According to r2SCAN+rVV10, P41212 SiO2(101) on P-6m2 WC(11-20) (remark: an idealized interface; this method failed its lab check) has a relaxed-ion interfacial 1/C of -1.0 m²/F and an EOT increase with ions allowed to relax of -0.3 Å.

At the r2SCAN+rVV10 level, rhombohedral YOF(0001) deposited on fcc Al(100) (remark: an idealized interface; this method failed its lab check) shows a relaxed-ion interfacial 1/C of 1.6 m²/F and an EOT increase with ions allowed to relax of 0.6 Å.

According to r2SCAN+rVV10, tetragonal MgF2(100) deposited on hexagonal Ti(10-10) (remark: an idealized interface; this method failed its lab check) has a relaxed-ion interfacial 1/C of -3.4 m²/F and an EOT increase with ions allowed to relax of -1.2 Å.

At the r2SCAN+rVV10 level, HfO2(011) (Pbca) deposited on hexagonal WC(11-20) (remark: an idealized interface; this method failed its lab check) shows a relaxed-ion interfacial 1/C of 0.1 m²/F and an EOT increase with ions allowed to relax of 0.0 Å.

At the r2SCAN+rVV10 level, cubic BaF2(111) deposited on hexagonal Ti(0001) (remark: an idealized interface; this method failed its lab check) shows a relaxed-ion interfacial 1/C of -1.2 m²/F and an EOT increase with ions allowed to relax of -0.4 Å.

At the r2SCAN+rVV10 level, hexagonal BN(0001) deposited on bcc Mo(111) (remark: an idealized interface; this method failed its lab check) shows a relaxed-ion interfacial 1/C of -2.9 m²/F and an EOT increase with ions allowed to relax of -1.0 Å.

According to r2SCAN+rVV10, P3221 SiO2(10-10) on Pm-3m RuAl(110) (remark: an idealized interface; this method failed its lab check) has a relaxed-ion interfacial 1/C of -3.0 m²/F and an EOT increase with ions allowed to relax of -1.0 Å.

At the r2SCAN+rVV10 level, P-3m1 Mg(OH)2(0001) on Fm-3m TiN(100) (remark: an idealized interface; this method failed its lab check) shows a relaxed-ion interfacial 1/C of -4.1 m²/F and an EOT increase with ions allowed to relax of -1.4 Å.

According to r2SCAN+rVV10, Fd-3m MgAl2O4(100) on Fm-3m Ag(100) (remark: an idealized interface; this method failed its lab check) has a relaxed-ion interfacial 1/C of -0.6 m²/F and an EOT increase with ions allowed to relax of -0.2 Å.

According to r2SCAN+rVV10, trigonal La2O3(0001) deposited on β-Mo2N(101) (remark: an idealized interface; this method failed its lab check) has a relaxed-ion interfacial 1/C of 0.0 m²/F and an EOT increase with ions allowed to relax of 0.0 Å.

At the r2SCAN+rVV10 level, trigonal GeO2(10-10) deposited on hexagonal Ru(10-11) (remark: an idealized interface; this method failed its lab check) shows a relaxed-ion interfacial 1/C of -0.8 m²/F and an EOT increase with ions allowed to relax of -0.3 Å.

According to r2SCAN+rVV10, c-BN(110) deposited on fcc Ni(110) (remark: an idealized interface; this method failed its lab check) has a relaxed-ion interfacial 1/C of -2.5 m²/F and an EOT increase with ions allowed to relax of -0.9 Å.